DFT results

compound & space group & method & remark & ballistic-limit conductance per cross-sectional area, current crossing the (001) plane [×10¹⁵ S/m²] & ballistic-limit conductance per cross-sectional area, current crossing the (100) plane [×10¹⁵ S/m²] & ballistic-limit conductance per cross-sectional area, current crossing the (110) plane [×10¹⁵ S/m²] & ballistic-limit conductance per cross-sectional area, current crossing the (101) plane [×10¹⁵ S/m²] & ballistic-limit conductance per cross-sectional area, current crossing the (111) plane [×10¹⁵ S/m²] & mean ballistic G/A, averaged over all planes [×10¹⁵ S/m²] \\
\hline
YAu2 & I4/mmm & TASK & not checked against measurements & 0.514 & 0.446 & 0.459 & 0.469 & 0.469 & 0.486 \\